borophosphosilicate glass (Si₂₈B₆P₄O₇₅, B:P:Si = 3:2:14), one N2 molecule, at rest in the lowest-energy site of one cell, centered 3.06 Å from the nearest atom of the pristine glass, shortest contact N–O 3.03 Å / r²SCAN+rVV10 (remark: the glass is a bond-switching model) / harmonic wavenumber ν̃ of the highest-frequency guest mode in a rigid glass matrix: 2490 cm^-1 / harmonic wavenumber ν̃ of the 2nd highest guest mode in a rigid glass matrix: 140 cm^-1 / harmonic wavenumber ν̃ of the 3rd highest guest mode in a rigid glass matrix: 140 cm^-1 / 4th highest harmonic frequency of the guest (host atoms fixed): 90 cm^-1 / 5th highest harmonic frequency of the guest (host atoms fixed): 70 cm^-1 / 6th highest harmonic frequency of the guest (host atoms fixed): 50 cm^-1
amorphous InGaZnO4, Ga atom (bonded to 4 O; 3.63 Å from the defect) at interstitial H (charge -1; as H on metal; nearest metals Zn at 1.7 Å, Zn at 1.7 Å, Zn at 2.6 Å, Zn at 2.8 Å and Zn at 3.3 Å) / LAK on r²SCAN geometries (remark: such values missed their lab check; a learned potential made the glass; usually not the lowest form at this charge; includes a lasting rearrangement of the glass) / ⁷¹Ga NMR quadrupolar coupling parameter C_Q: 12.0 MHz
θ-Al2O3 [C2/m], interstitial H, charge 0, spin 1/2, about Cs symmetry, nucleus: O with 3 Al at 1.76 to 1.83 Å, 2.46 Å from the atom with the most spin / HSE06 (remark: this charge is never the stable one) / principal component of A(¹⁷O) with the smallest absolute value: -25.4 MHz / intermediate-magnitude principal value of the ¹⁷O hyperfine tensor: -25.5 MHz / largest-magnitude principal value of the ¹⁷O hyperfine tensor: -46.4 MHz / core contribution to the ¹⁷O Fermi contact term: 4.98 MHz
clean Co(0001), ordered monolayer of the thiol C4H10S (R-SH → RS* + ½ H2, R = butyl), 1-molecule cell, 3.81 molecules/nm² / rev-vdW-DF2 (remark: this kind of calculation missed its lab check; such tilts were far too large) / polar angle of the tail axis measured from the substrate normal: 59 °
amorphous gallium-zinc oxide (1:1 Ga:Zn), O atom (bonded to 1 Ga and 3 Zn; 2.56 Å from the defect) at interstitial H (charge -1; as H on metal; nearest metals Zn at 1.7 Å, Zn at 1.9 Å, Zn at 2.3 Å, Zn at 2.8 Å and Zn at 3.0 Å) / r²SCAN (remark: not checked against measurements; a learned potential made the glass; usually not the lowest form at this charge; includes a lasting rearrangement of the glass; without the cell's charged background, about 0.2 eV higher per unit of positive charge; with the core hole its sign may differ) / initial-state contribution to the O 1s binding energy shift from the average over O atoms in the defect-free film: 0.20 eV / change in the atom's initial-state O 1s binding energy on introducing the defect: -0.26 eV
the reaction H2* → 2 H* on Mo(110) precovered with 1.8 CH2CHCH2 per nm², 1.12 nm² cell / rev-vdW-DF2 (remark: not checked against measurements) / reaction energy with each species adsorbed separately: -1.11 eV
bare Cu(111), reaction HfCp(NMe2)3 → C11H22HfN3* + H* (by C-H scission; HfCp(NMe2)3 = (cyclopentadienyl)tris(dimethylamido)hafnium) at a full inhibitor layer of trichloro(propyl)silane (bound by Si(nPr)Cl3 → SiC3H7Cl2* + Cl*; 2.0 per nm²), less one molecule per cell,, 1.48 nm² cell, gas at 10 Pa / transition-state theory on optB88-vdW//r²SCAN+rVV10 (remark: not checked against measurements; an unconfirmed saddle; assumes that the H is carried off; the inhibitors move aside, over an unknown barrier; with estimated vibrations) / log10 of the net rate per site in s⁻¹ at 150 °C, for this reaction in the absence of competing ones: 4.1 / log10 of the net rate per site in s⁻¹ at 250 °C, for this reaction in the absence of competing ones: 4.1 / log10 of the net rate per site in s⁻¹ at 350 °C, for this reaction in the absence of competing ones: 4.0
molecular O₂ trapped interstitially in an amorphous In/Ga/Zn oxide, In:Ga:Zn = 2:1:1, site: beside a void, species at charge 0: triplet O₂, metal bonds: none for one O and Zn at 2.49 Å for the other, Fermi level: CBM, reference: O₂ gas / r²SCAN (remark: a learned potential made the glass; not checked against measurements, and a related check on crystals missed; without dispersion; one site in one model; includes a lasting rearrangement of the glass) / defect formation energy, q = -2: 0.05 eV